Computed values

formula  space group  method  result
TaO(AsO4)  #85  r²SCAN  average Bader volume per Ta atom 9.1 Å³; average Bader volume per As atom 7.2 Å³; average Bader volume per O atom 14.1 Å³
Sc3TiN4  Cmmm  r²SCAN  average Bader volume per Sc atom 8.5 Å³; average Bader volume per Ti atom 8.0 Å³; average Bader volume per N atom 13.2 Å³
OsOBrCl  #44  r2SCAN+rVV10  average Bader volume per Os atom 13.9 Å³; average Bader volume per O atom 12.4 Å³; average Bader volume per Br atom 27.5 Å³; average Bader volume per Cl atom 24.1 Å³
Mg2SeS  #166  r²SCAN  average Bader volume per Mg atom 5.9 Å³; average Bader volume per Se atom 33.4 Å³; average Bader volume per S atom 31.0 Å³
NaLi2ZnF6  #15  r²SCAN  average Bader volume per Na atom 7.9 Å³; average Bader volume per Li atom 3.1 Å³; average Bader volume per Zn atom 7.4 Å³; average Bader volume per F atom 15.6 Å³
Sr2NiRhGe2  #72  r2SCAN+rVV10  average Bader volume per Sr atom 25.6 Å³; average Bader volume per Ni atom 14.3 Å³; average Bader volume per Rh atom 19.4 Å³; average Bader volume per Ge atom 30.0 Å³
Rb2K3TlBr6  #12  r2SCAN+rVV10  average Bader volume per Rb atom 29.0 Å³; average Bader volume per K atom 22.1 Å³; average Bader volume per Tl atom 34.3 Å³; average Bader volume per Br atom 46.8 Å³
NaGe (sodium germanide)  #14  r²SCAN  average Bader volume per Na atom 11.1 Å³; average Bader volume per Ge atom 39.1 Å³
ZnAlON  #29  r²SCAN  average Bader volume per Zn atom 12.0 Å³; average Bader volume per Al atom 3.7 Å³; average Bader volume per O atom 16.1 Å³; average Bader volume per N atom 16.2 Å³
CrMo2S4  #15  r²SCAN  average Bader volume per Cr atom 10.6 Å³; average Bader volume per Mo atom 12.8 Å³; average Bader volume per S atom 20.1 Å³
KAg5F8  #1  r²SCAN  average Bader volume per K atom 19.0 Å³; average Bader volume per Ag atom 17.2 Å³; average Bader volume per F atom 13.4 Å³
Sr16Ti8O31  #2  r2SCAN+U  average Bader volume per Sr atom 16.5 Å³; average Bader volume per Ti atom 7.5 Å³; average Bader volume per O atom 14.2 Å³
MnRh4Zn3  Pmmm  r²SCAN  average Bader volume per Mn atom 9.9 Å³; average Bader volume per Rh atom 16.4 Å³; average Bader volume per Zn atom 10.5 Å³
CaCu5Ga2  #71  r²SCAN  average Bader volume per Ca atom 13.6 Å³; average Bader volume per Cu atom 15.1 Å³; average Bader volume per Ga atom 16.9 Å³
Cs3NaBe2H8  P-3m1  r²SCAN  average Bader volume per Cs atom 36.6 Å³; average Bader volume per Na atom 10.3 Å³; average Bader volume per Be atom 2.2 Å³; average Bader volume per H atom 14.4 Å³
Ba3AgFe2O9  #164  r2SCAN+U  average Bader volume per Ag atom 11.8 Å³; average Bader volume per Ba atom 20.5 Å³; average Bader volume per Fe atom 7.0 Å³; average Bader volume per O atom 11.9 Å³
C16H14Br2N2  #14  r2SCAN+rVV10  average Bader volume per C atom 10.1 Å³; average Bader volume per H atom 6.1 Å³; average Bader volume per N atom 16.4 Å³; average Bader volume per Br atom 36.8 Å³
C14H15O22S4Sc3  #2  r2SCAN+rVV10  average Bader volume per Sc atom 8.4 Å³; average Bader volume per H atom 3.6 Å³; average Bader volume per C atom 9.4 Å³; average Bader volume per O atom 17.0 Å³; average Bader volume per S atom 5.1 Å³
UZr2F12  C2/m  r2SCAN+U  average Bader volume per U atom 15.0 Å³; average Bader volume per Zr atom 9.5 Å³; average Bader volume per F atom 13.6 Å³
AgCd2CoF8  #65  r2SCAN+U  average Bader volume per Ag atom 17.2 Å³; average Bader volume per Cd atom 14.5 Å³; average Bader volume per Co atom 8.3 Å³; average Bader volume per F atom 14.4 Å³
AgBi2F11  #72  r²SCAN  average Bader volume per Ag atom 16.0 Å³; average Bader volume per Bi atom 12.0 Å³; average Bader volume per F atom 14.9 Å³
Y5RuSn2  #62  r²SCAN  average Bader volume per Y atom 18.7 Å³; average Bader volume per Ru atom 38.3 Å³; average Bader volume per Sn atom 42.6 Å³
Fr4Sb2Se5  #8  r2SCAN+rVV10  average Bader volume per Fr atom 44.5 Å³; average Bader volume per Sb atom 36.2 Å³; average Bader volume per Se atom 43.1 Å³
Cs3Ca2I2Br5  #139  r2SCAN+rVV10  average Bader volume per Cs atom 40.8 Å³; average Bader volume per Ca atom 13.4 Å³; average Bader volume per I atom 60.7 Å³; average Bader volume per Br atom 40.6 Å³